Computed values

| Formula | System | Functional | Remark | Initial-state O 1s binding energy relative to the average for oxygen in the defect-free film [eV] | ΔE_B(O 1s, initial state) with respect to the same site in the defect-free cell [eV] |
|---|---|---|---|---|---|
| glassy InGaZnO4 | O atom (bonded to 1 In and 3 Ga; 3.44 Å from the defect) at interstitial H (charge -1; as a hydroxyl; nearest metals Ga at 2.3 Å, Ga at 2.4 Å, Ga at 2.7 Å, Zn at 2.7 Å and Zn at 2.7 Å) | r2SCAN meta-GGA | not checked against measurements; a learned potential made the glass; the structure isn't a minimum in HSE06; it may ionize in a larger cell; metals trap two of the electrons, and in HSE06 such forms are almost never as stable as charge +1; includes a lasting rearrangement of the glass; without the cell's charged background, about 0.2 eV higher per unit of positive charge; with the core hole its sign may differ | 0.44 | -0.01 |